With r²SCAN, we obtain for the (100) surface of Mo3Sb (Pm-3n) a work function of 4.1 eV.

Calculations on Sn2Si15 (P222_1, No. 17) with r2SCAN+rVV10 yield a computed direct gap E_g^dir of 0.80 eV.

Calculations on BaGeN2 (Cmce, No. 64) with r²SCAN yield a bulk modulus B_0 of 96 GPa.

With RPBE, we obtain for the (10-11) surface of Th2(CN2)N2 (P-3m1) a ΔE_ads(NH3) at the RPBE level of -0.45 eV.

With r2SCAN+rVV10, we obtain for CsTaW6S14 (P-6, No. 174) an atomic volume of 25 Å³/atom.

With r²SCAN, we obtain for Zr2Fe3Ni (P63/mmc) (remark: the magnetic order is undecided) a largest site-resolved magnetic moment of 2.50 μB, a magnetic polarization J of 0.00 T, an abs((N_↑ − N_↓)/(N_↑ + N_↓)) at E_F of 0.00 % and an energy of the lowest non-ferromagnetic order relative to the ferromagnetic state of -1 meV per magnetic atom.

Calculations on Zr3Ta2Sn3 (P6_3/mcm, No. 193) with r²SCAN yield a formation enthalpy of -0.4 eV per atom.

Calculations on Sc6Cu17Al7 (Fm-3m, No. 225) with r²SCAN yield an atomic volume of 14 Å³/atom.